Simulation summary

| formula | case | method | remark | +1/-1 CTL relative to the In₀.₅Ga₀.₅As VBM [eV] |
|---|---|---|---|---|
| O on As's site near the interface of Al2O3 on As-terminated In0.5Ga0.5As(001) | 4.4 Å into the In0.5Ga0.5As from interface 1, the upper As-terminated (001) face of In0.5Ga0.5As against Al2O3, at a site bonded to 2 Ga + 2 In | r²SCAN | one site in one model; one charge is only metastable; includes a wider rearrangement of the stack; the same calculation in HSE06 missed its lab check | 0.24 |